First-principles data

Formula	Space group	Case	Theory	Remark	Substitutional energy [eV]
Ga2Pt	I4/mmm, No. 139	lead at the gallium position, doped at 1 in 16, biaxially strained by -0.8% in the (001) plane	GGA-PBE	-	1.21
Sr2ZnN2	I4/mmm	Y substituting for Sr, 1 in 10	GGA-PBEsol	doubtful	-1.18
NbAlO4	Cmmm, No. 65	nitrogen at the oxygen position (next to 1 Al and 2 Nb), sublattice concentration 1/16	GGA-PBE	doubtful: it includes the strain energy of another functional's geometry	4.54
NaAlSi	P4/nmm	Ge substituting for Si, 1 in 8	DFT-LDA	-	-0.35
orthorhombic OsB2	-	molybdenum at the osmium position, sublattice concentration 1/8	PET-OMat-S (machine-learned potential)	-	-0.70
Al3In	I4/mmm	Cd substituting for Al (site 2 of 2), 1 in 24	GGA-PBE	doubtful: it includes the strain energy of another functional's geometry	0.13
β-MoGe2	I4/mmm	Bi substituting for Ge, 1 in 18	MS2	doubtful: it includes the strain energy of another functional's geometry	2.26
AlGa2In2As5	Cm, No. 8	lead at the indium position (site 1 of 2), sublattice concentration 1/6	PET-MAD-S 1.6 (machine-learned potential)	-	1.26
Mo2S2SeTe	P3m1, No. 156	nitrogen at the selenium position (site 1 of 2), sublattice concentration 1/6	r2SCAN+rVV10	-	1.36
Si4GeC3	P-43m, No. 215	aluminum at the silicon position, sublattice concentration 1/16	PET-OMat-S (machine-learned potential)	-	0.20
WMoS3Te	P3m1	P substituting for S (site 3 of 3), 1 in 12	PBE+D3(BJ)	-	1.49
InCuGa2O4	P-6m2	Al substituting for Ga, 1 in 8	r2SCAN meta-GGA	doubtful: it includes the strain energy of another functional's geometry	-2.83
TaNb3CN3	P4mm	W substituting for Ta, 1 in 4	GGA-PBE	doubtful: it includes the strain energy of another functional's geometry	2.06
InGa5N6	P3m1	O substituting for N (site 1 of 6), 1 in 18	GGA-PBE	doubtful	-1.53
Ni5Zr	F-43m, No. 216	cobalt at the nickel position (16-fold site), sublattice concentration 1/20	PET-OMat-S (machine-learned potential)	-	0.48
SnGeSiN4	P21/m	Ga substituting for Sn, 1 in 4	GGA-PBE	-	-0.33
TaAlBa2O6	P4/mmm, No. 123	zinc at the aluminum position, sublattice concentration 1/4	r2SCAN+D3(BJ)	doubtful: it includes the strain energy of another functional's geometry	5.00
ferroelectric orthorhombic ZrO2	-	sulfur at the oxygen position (3-fold site), sublattice concentration 1/16	r2SCAN meta-GGA	-	4.85
HgCd2SeTe2	P3m1, No. 156	bromine at the selenium position, sublattice concentration 1/4	GGA-PBEsol	-	0.27
CuPt-ordered Ga0.5Al0.5As	-	silicon at the arsenic position (next to 1 Al and 3 Ga), sublattice concentration 1/14	GGA-PBE	doubtful	1.67
α-Ga4GeO8	-	tin at the gallium position (6-fold site), sublattice concentration 1/8	DFT-LDA	doubtful: it includes the strain energy of another functional's geometry	2.44
A-La2O3	-	zirconium at the lanthanum position, sublattice concentration 1/12	WC	doubtful: it includes the strain energy of another functional's geometry	1.87
In3Te4	R-3m, No. 166	phosphorus at the tellurium position (3-fold site), sublattice concentration 1/16	r2SCAN+D3(BJ)	-	1.07
Ag2GaAlO4	P-3m1	Zn substituting for Al, 1 in 4	GGA-PBEsol	doubtful: it includes the strain energy of another functional's geometry	5.16